{"formula": "orthorhombic RuMoV2P4", "sg": "Fmm2", "xc": "r²SCAN", "heat of formation [eV/atom]": -0.72}